DFT results

the Bethe-Salpeter equation (on r²SCAN's bands) predicts that Cs<sub>3</sub>TlBr<sub>6</sub> (R-3c, rhombohedral) (gap: HSE06) has a lowest singlet exciton binding energy from the Bethe–Salpeter equation of 1.306 eV and an exciton singlet–triplet splitting of 175.5 meV. the Bethe-Salpeter equation (on r²SCAN's bands) predicts that Ba<sub>2</sub>SiO<sub>3</sub>(CO<sub>3</sub>) (P2<sub>1</sub>, monoclinic) (gap: HSE06) has a lowest singlet exciton binding energy from the Bethe–Salpeter equation of 2.702 eV, an energy offset ΔE of the lowest optically bright exciton from the lowest singlet state of 1801 meV, a total oscillator strength per unit volume of the lowest-energy bright exciton of 0.22 per nm³, a f<sub>osc</sub> (first bright exciton, optimal polarization) of 0.7 per nm³ and an exciton singlet–triplet splitting of 265.5 meV. the Bethe-Salpeter equation (on r²SCAN's bands) predicts that Cs2Rb3Li2F7 (I4/mmm) (gap: HSE06) has a lowest singlet exciton binding energy from the Bethe–Salpeter equation of 1.512 eV and an exciton singlet–triplet splitting of 175.9 meV. the Bethe-Salpeter equation (on r²SCAN's bands) gives Ba<sub>2</sub>NCl (R-3m, rhombohedral) a lowest singlet exciton binding energy from the Bethe–Salpeter equation of 0.354 eV, an energy offset ΔE of the lowest optically bright exciton from the lowest singlet state of 268 meV, an offset above S<sub>1</sub> of the lowest singlet exciton that is not optically dark of 0.000 meV and an exciton singlet–triplet splitting of 59.1 meV. the Bethe-Salpeter equation (on r²SCAN's bands) predicts that LiPbOBr (Pnma) (gap: HSE06) has a lowest singlet exciton binding energy from the Bethe–Salpeter equation of 0.424 eV, an energy offset ΔE of the lowest optically bright exciton from the lowest singlet state of 0.000 meV, a total oscillator strength per unit volume of the lowest-energy bright exciton of 0.52 per nm³, a f<sub>osc</sub> (first bright exciton, optimal polarization) of 1.6 per nm³ and an exciton singlet–triplet splitting of 276.1 meV. the Bethe-Salpeter equation (on r²SCAN's bands) predicts that PtSnBr<sub>6</sub> (R3, rhombohedral) (gap: HSE06) has a lowest singlet exciton binding energy from the Bethe–Salpeter equation of 0.480 eV, an offset above S<sub>1</sub> of the lowest singlet exciton that is not optically dark of 0.000 meV and an exciton singlet–triplet splitting of 151.8 meV. the Bethe-Salpeter equation (on r²SCAN's bands) gives BaSiF6 (R-3m) a lowest singlet exciton binding energy from the Bethe–Salpeter equation of 1.605 eV, an energy offset ΔE of the lowest optically bright exciton from the lowest singlet state of 506 meV, a total oscillator strength per unit volume of the lowest-energy bright exciton of 3.96 per nm³, a f<sub>osc</sub> (first bright exciton, optimal polarization) of 5.9 per nm³ and an exciton singlet–triplet splitting of 282.8 meV. the Bethe-Salpeter equation (on r²SCAN's bands) predicts that SrTa<sub>2</sub>O<sub>6</sub> (P-31m, trigonal) has a lowest singlet exciton binding energy from the Bethe–Salpeter equation of 1.320 eV, an energy offset ΔE of the lowest optically bright exciton from the lowest singlet state of 144 meV, an offset above S<sub>1</sub> of the lowest singlet exciton that is not optically dark of 144 meV, a total oscillator strength per unit volume of the lowest-energy bright exciton of 0.30 per nm³, a f<sub>osc</sub> (first bright exciton, optimal polarization) of 0.9 per nm³ and an exciton singlet–triplet splitting of 144.0 meV. the Bethe-Salpeter equation (on r²SCAN's bands) gives NaCaBe<sub>2</sub>F<sub>7</sub> (Pna2<sub>1</sub>, orthorhombic) a lowest singlet exciton binding energy from the Bethe–Salpeter equation of 1.533 eV, an energy offset ΔE of the lowest optically bright exciton from the lowest singlet state of 107 meV, an offset above S<sub>1</sub> of the lowest singlet exciton that is not optically dark of 0.000 meV, a total oscillator strength per unit volume of the lowest-energy bright exciton of 0.24 per nm³, a f<sub>osc</sub> (first bright exciton, optimal polarization) of 0.7 per nm³ and an exciton singlet–triplet splitting of 57.9 meV. the Bethe-Salpeter equation (on r²SCAN's bands) gives Cs<sub>3</sub>Bi<sub>2</sub>Cl<sub>9</sub> (R-3m, rhombohedral) (gap: HSE06) a lowest singlet exciton binding energy from the Bethe–Salpeter equation of 0.734 eV, an energy offset ΔE of the lowest optically bright exciton from the lowest singlet state of 0.000 meV, a total oscillator strength per unit volume of the lowest-energy bright exciton of 0.96 per nm³, a f<sub>osc</sub> (first bright exciton, optimal polarization) of 2.9 per nm³ and an exciton singlet–triplet splitting of 628.4 meV. the Bethe-Salpeter equation (on r²SCAN's bands) predicts that NbS<sub>2</sub>Br<sub>2</sub> (P-1, triclinic) (gap: HSE06) has a lowest singlet exciton binding energy from the Bethe–Salpeter equation of 0.670 eV and an exciton singlet–triplet splitting of 212.5 meV. the Bethe-Salpeter equation (on r²SCAN's bands) predicts that LiBe(CO<sub>3</sub>)F (R3, rhombohedral) has a lowest singlet exciton binding energy from the Bethe–Salpeter equation of 4.637 eV, an energy offset ΔE of the lowest optically bright exciton from the lowest singlet state of 1290 meV, an offset above S<sub>1</sub> of the lowest singlet exciton that is not optically dark of 1290 meV and an exciton singlet–triplet splitting of 351.7 meV. the Bethe-Salpeter equation (on r²SCAN's bands) predicts that Ba2SnBr3Cl3 (Pnma) has a lowest singlet exciton binding energy from the Bethe–Salpeter equation of 0.607 eV, an energy offset ΔE of the lowest optically bright exciton from the lowest singlet state of 0.000 meV, an offset above S<sub>1</sub> of the lowest singlet exciton that is not optically dark of 0.000 meV, a total oscillator strength per unit volume of the lowest-energy bright exciton of 1.39 per nm³, a f<sub>osc</sub> (first bright exciton, optimal polarization) of 4.2 per nm³ and an exciton singlet–triplet splitting of 850.7 meV. the Bethe-Salpeter equation (on r²SCAN's bands) predicts that LiBaVO<sub>4</sub> (Cc, monoclinic) (gap: HSE06) has a lowest singlet exciton binding energy from the Bethe–Salpeter equation of 2.553 eV and an exciton singlet–triplet splitting of 309.7 meV. the Bethe-Salpeter equation (on r²SCAN's bands) predicts that N3S4Br (P21/m) has a lowest singlet exciton binding energy from the Bethe–Salpeter equation of 1.111 eV and an exciton singlet–triplet splitting of 245.8 meV. the Bethe-Salpeter equation (on r²SCAN's bands) predicts that LiPF6 (R-3) has a lowest singlet exciton binding energy from the Bethe–Salpeter equation of 3.053 eV, an energy offset ΔE of the lowest optically bright exciton from the lowest singlet state of 904 meV, an offset above S<sub>1</sub> of the lowest singlet exciton that is not optically dark of 904 meV, a total oscillator strength per unit volume of the lowest-energy bright exciton of 0.25 per nm³, a f<sub>osc</sub> (first bright exciton, optimal polarization) of 0.4 per nm³ and an exciton singlet–triplet splitting of 515.2 meV.